Simulation summary

According to DD-r2SCAN, Pb on Hf's site in monoclinic HfO2 in P21/c (net spin 1 μB at charge +1 and 0 μB at charge 0) (remark: the host also self-traps holes; from an extrapolated curve; such barriers missed their lab check, and real ones can be far lower) has a classical capture barrier from the configuration-coordinate curves (hole capture at charge 0) of 0.05 eV and a Marcus capture barrier (hole capture at charge 0) of 0.06 eV.